Calculated properties

The point defect Siᵢ in c-Si (charge +1, spin 1/2, about C3v symmetry, nucleus: Si with 6 Si at 2.41 to 2.53 Å, part of the defect and with the most spin) was studied in r²SCAN on HSE06 geometries (remark: this charge is never the stable one; the isotropic part lacks core polarization), where its isotropic part of the ²⁹Si hyperfine tensor equals -86.4 MHz and its A_dip(²⁹Si) (A∥ = A_iso + 2A_dip) equals -28.5 MHz.